Calculated properties

r²SCAN gives In12ZrLa3 in P4/mmm a modulus of rigidity of 29 GPa and a modulus of elasticity of 76 GPa.